Simulation summary

According to harmonic transition-state theory on rev-vdW-DF2, the reaction Ir(cod)(Cp)* + O* → Ir(cyclo[CCH2CH2CHCHCH2CH2CH])(Cp)* + OH* on Ir(111) precovered with 7.4 O per nm² (1.61 nm² cell, cod: 1,5-cyclooctadiene) (remark: this method missed its lab check on clean surfaces' barriers; the barrier may be too high, as the path starts above the reactants' lowest state; may be too fast, as any rise to the separated fragments isn't counted) has a common logarithm of the rate constant of the forward reaction in s⁻¹ per site, at 200 °C and unit coverages of -0.7, a common logarithm of the rate constant of the forward reaction in s⁻¹ per site, at 300 °C and unit coverages of 1.9 and a common logarithm of the rate constant of the forward reaction in s⁻¹ per site, at 400 °C and unit coverages of 3.8.

At the r2SCAN level, an O atom (bonded to 1 In, 1 Ga and 2 Zn; 3.17 Å from the defect) at interstitial H (charge -1; as H on metal; nearest metals In at 1.9 Å, In at 2.0 Å, Zn at 2.3 Å, Zn at 2.8 Å and In at 3.2 Å) in amorphous 3:1:2 indium-gallium-zinc oxide (remark: not checked against measurements; a learned potential made the glass; usually not the lowest form at this charge; without the cell's charged background, about 0.2 eV higher per unit of positive charge; with the core hole its sign may differ) shows a ΔE_B(O 1s, initial state) with respect to the pristine-film O average of 0.29 eV and an initial-state oxygen 1s core-electron binding energy minus that of the same atom without the defect of -0.07 eV.

At the r2SCAN level, the Mg(Hf)–V(O) pair in m-hafnium oxide (on O bonded to 3 Hf at 2.08 Å on average, magnetization 1 μB per cell at charge -1 and 0 μB per cell at charge -2, not the lowest-energy form at charge -2) (remark: such energies were too low in their lab check) shows a vertical electron photoionization energy of the defect in charge state -2 of 1.22 eV.

At the r2SCAN with semicore states level, an O atom (bonded to 1 In and 2 Ga at 1.87 to 2.25 Å) in amorphous In-Ga oxide (In:Ga = 1:1) (defect-free, quenched sample 6) (remark: such values missed their lab check; a learned potential made the glass; the sign means little, as η is near 1) shows a ¹⁷O NMR quadrupolar coupling parameter C_Q of 3.39 MHz.

At the harmonic transition-state theory on r2SCAN+rVV10//rev-vdW-DF2 level, the reaction Mo((CH3)3CN)2Cl2* → Mo((CH3)3CN)Cl2* + (CH3)3CN* on Mo(110) precovered with 2.3 (CH3)3CN per nm² (in-plane cell area 1.75 nm²) (remark: the same calculation in rev-vdW-DF2 missed its lab check on clean surfaces' barriers; it may split as it lands; the barrier may be too high, as the path starts above the reactants' lowest state; may be too fast, as any rise to the separated fragments isn't counted) shows a log10 of the forward rate coefficient in s⁻¹ at 200 °C of -4.0, a log10 of the forward rate coefficient in s⁻¹ at 300 °C of -1.1 and a log10 of the forward rate coefficient in s⁻¹ at 400 °C of 0.8.

According to transition-state theory on PBEsol, one adsorbed Rh atom at an A-type step (square microfacet) of Rh(111) with an alternating Rh–Bi step edge (remark: the same calculation in r2SCAN+rVV10 missed its lab check on barriers; the adatom is metastable, as it's lower once it enters or rearranges the surface; the added element's arrangement is assumed; the prefactor is assumed, and may be tenfold off) has a k_terrace per path for hopping (T = 25 °C) of 2.4e+10 s⁻¹ and a k_terrace per path for hopping (T = 100 °C) of 6.6e+10 s⁻¹.

According to harmonic transition-state theory on rev-vdW-DF2, the reaction Ru(EtCp)2* → Ru(cyclo[C(CH2CH3)CCHCHCH])(EtCp)* + H* on Ru(10-15) precovered with 5.9 NH per nm² (in-plane cell area 1.69 nm²) (remark: this method missed its lab check on clean surfaces' barriers; the layer rearranges into a higher form than its reference, and a lower one may exist; an adsorbate's ring lies on the surface, and has nearly left its metal; an adsorbed state may be short-lived; the search may have missed a lower arrangement of the layer; the barrier may be too low, as DFT didn't follow the whole path; may be too fast, as any rise to the separated fragments isn't counted) has a log10 of the forward rate coefficient in s⁻¹ at 200 °C of 10.5, a log10 of the forward rate coefficient in s⁻¹ at 300 °C of 11.0 and a log10 of the forward rate coefficient in s⁻¹ at 400 °C of 11.3.

According to RPBE on rescaled r2SCAN geometries, He trapped at a vacancy of W in WN (Pm-3m) (He next to 4 N, including the vacancy's formation, He taken from He gas, removed W referred to the pure element) (remark: not checked against measurements) has a dissolution energy neglecting zero-point vibrations of 5.15 eV and a zero-point-corrected dissolution energy (zero-point term from r²SCAN) of 5.26 eV.

At the DD-PBE0 on HSE06 geometries level, the Na(Mg)–V(Mg) pair in MgO (magnesium oxide) (charge +1, spin 2, about C2v symmetry, nucleus: O with 5 Mg at 2.12 to 2.23 Å, 2.91 Å from the atom with the most spin, mean of 2 alike) shows a ¹⁷O isotropic hyperfine coupling constant of -12.7 MHz, an anisotropic ¹⁷O hyperfine coupling constant b (A∥ = a + 2b) of -30.3 MHz, a C_Q(¹⁷O) of -15.5 MHz and a net spin within the atom's Voronoi cell of 0.825 electrons.

At the r2SCAN on HSE06 geometries level, Hf on Si's site next to Zr on Si's site in α-quartz SiO2 (P3221) (charge +1, spin 1/2, about C1 symmetry, nucleus: Hf with 4 O at 1.90 to 2.08 Å, part of the defect, 2.08 Å from the atom with the most spin) shows a net spin within the atom's Voronoi cell of -0.006 electrons.

According to r2SCAN, the Y(Al)–Hᵢ pair in AlN (aluminum nitride) (charge -1, atom: Al with 1 H at 1.76 Å and 4 N at 1.88 to 1.96 Å, 1.8 Å from the defect) has a ground-state q_Bader(Al) of 2.41 e and a defect-induced change in the Bader charge on aluminum of 0.01 e.

At the ωB97M-V/SMD//B3LYP-D4 level, the first intermediate in the aqueous cleavage of the B-O bond of B(OH)2-OSi(OH)3 (a cluster model of borosilicate glass) by HF (6 further explicit waters, etchant at 1 mol/L, associative path; at this point: adduct) shows a Wiberg bond index of the B–O bond to the leaving group of 0.80, an IAO-derived charge of the boron center of 0.93 e, an IAO-derived partial atomic charge on the O being displaced of -0.91 e and a B-F Wiberg bond order (new bond) of 0.66.

At the HSE06 on r2SCAN geometries level, an O atom (bonded to 1 In, 1 Ga and 1 Zn; 3.20 Å from the defect) at an O vacancy (charge +2; the missing O was bonded to 2 Ga and 1 Zn; nearest metals Zn at 2.0 Å, Ga at 2.3 Å, Ga at 2.6 Å, In at 3.0 Å and Ga at 3.7 Å) in amorphous 1:4:1 indium-gallium-zinc oxide (remark: such values missed their lab check; a learned potential made the glass; includes a lasting rearrangement of the glass) shows a ¹⁷O NMR quadrupolar coupling parameter C_Q of 5.77 MHz.

According to r2SCAN molecular dynamics, the recoil ejection of SiH from the surface of clean Si(100)-p(2×2) (buckled dimers) + 0.8 HBr/nm² (COM kick to SiH along the outward normal, E_recoil = 8.174 eV, 3 Si-Si bonds to slab, group's Si at depth 2.02 Å from topmost atom, A_cell = 1.18 nm², T = 0 K, one run) has a change in SiH height from 0 to 7.47 fs of 0.54 angstrom, a change in SiH height from 0 to 15.62 fs of 1.05 angstrom, a change in SiH height from 0 to 26.1 fs of 1.56 angstrom, a change in SiH height from 0 to 39.28 fs of 2.04 angstrom, a change in SiH height from 0 to 56.06 fs of 2.52 angstrom and a change in SiH height from 0 to 76.09 fs of 3.00 angstrom.

At the HISS level, an O vacancy with added H and F near the interface of Al2O3 on GaN(0001) (0.8 Å into amorphous Al₂O₃ from interface 1 (Ga face, (0001), of GaN)) (remark: one site in one model; a lower structure may be missing; not checked against measurements) shows a passivation energy with atoms taken from or released to H₂ and F₂ molecules, E_F at mid-gap of GaN (negative exothermic) of -5.68 eV and a passivation reaction energy (negative if exothermic) from HF (Fermi level at mid-gap of GaN) of -2.64 eV.

According to r2SCAN, NaCl (sodium chloride) (Fm3̄m, #225) (under uniaxial tension along [110], all other stress components relaxed) (remark: on a k-mesh that may miss the band edges; past the first instability in r2SCAN) has a calculated band gap at 28.7% tensile strain of 4.66 eV, a calculated band gap at 30% tensile strain of 4.62 eV, a calculated band gap at 32.5% tensile strain of 4.56 eV, a calculated band gap at 35% tensile strain of 4.49 eV and a calculated band gap at 37.5% tensile strain of 4.43 eV.

At the HSE06 level, the N(O)–N(O) pair in alpha-quartz germanium dioxide (charge +1, spin 1/2, about C1 symmetry, nucleus: O with 2 Ge at 1.72 to 1.75 Å, 3.66 Å from the atom with the most spin) shows a p-projected spin magnetization within the atom's PAW sphere of 0.007 electrons.

At the PBEsol ΔSCF on r2SCAN+rVV10 geometries level, a Ta atom (in C8H24N4Ta; bonded to 4 N, and to O of the surface) of the adsorbed product of the step O-H* + Ta(NMe2)5 → O-Ta(NMe2)4* + HNMe2 on Ge(100)-(2×1):H,OH with one of each on every dimer and all OH along the same edge of the row (coverage 0.78 × 10¹⁴ cm⁻²) (remark: not checked against measurements; the product may have lower forms; less sure for a transition metal in a compound) shows a Ta 4f7/2 core-level binding-energy shift relative to Ta with 5 N neighbours in gaseous PDMAT of -0.23 eV.

At the RPBE//r2SCAN+rVV10 level, the reaction 1/2 H2(g) → H(surface) on H-covered NbN(100) at a coverage of 7.7 H atoms/nm², starting from the clean surface (surface area of 0.78 nm² per cell) (remark: not checked against measurements; a rebuilt layer, which a real surface needn't reach) shows a ΔE_r averaged over coverage from 0 to this value of 0.03 eV and a coverage-averaged reaction energy, 5.2 nm⁻² → this coverage of -0.07 eV.

At the r2SCAN on PBEsol geometries level, amorphous Ru₄₈Ta₁₂C₄₀ (a-Ru₄₈Ta₁₂C₄₀) (melt-and-quench method) (remark: some light atoms bonded to each other; a learned potential made the glass) shows an approximate Ru share of the PDOS at E_F of 83 %, an approximate Ta share of the PDOS at E_F of 11 % and an approximate C share of the PDOS at E_F of 6 %.

At the TASK on r2SCAN geometries level, Ga-site-doped GaAs (F-43m) with 6.9×10²⁰ Zr atoms per cm³ (3.12% of that sublattice) (without spin-orbit coupling, periodic arrangement of neutral dopant atoms, undoped bulk r2SCAN cell dimensions) (remark: not checked against measurements) shows a shift of the valence band maximum on doping, referenced to the host atomic cores of -0.101 eV, a Bloch character retained by the valence band edge of 95 %, a Zr contribution to the valence band maximum of 2.6 %, an E_v(minority spin) − E_v(majority spin) of 0.018 eV, a CBM shift upon doping, with host-core alignment of 0.027 eV and an unfolded spectral weight of the conduction band minimum of 89 %.

According to PBEsol on r2SCAN geometries, an additional silver atom in the amorphous Si₃N₄ matrix (in charge state +1, mean value across supercells) (remark: not checked against measurements; a learned potential made the glass; a lower path may be missing; the guest binds to a flaw of the glass in some cells) has an energy barrier to migrate 10 Å from the most stable site of 3.21 eV.

At the RPBE//rev-vdW-DF2 level, the reaction H2* → 2 H* on Si-terminated PtSi(011) (axes b < a < c) precovered with 6.3 Cl per nm² (in-plane cell area 1.58 nm²) (remark: the surface itself rearranges) shows an activation energy from the adsorbed reactant of 0.87 eV, an E_a of the reverse step, with the products adsorbed apart as the reference of 0.65 eV, a TS energy vs. gas-phase reactant of 0.87 eV and a transition-state energy relative to that on the clean surface, both referenced to the gas phase of 0.36 eV.

According to rev-vdW-DF2//r2SCAN+rVV10, the etch step HBr(g) → Br (on 1 Y) + H (on 1 O) (HBr splitting its H-Br bond, starting over Y and O) on bixbyite-structure Y₂O₃(111) fluorinated to 9.3 F per nm² (surface area of 1.94 nm² per cell) (remark: not checked against measurements; the surface has many forms, and lower ones may exist) has a reaction energy with the separated reactants as the zero of energy of -1.49 eV.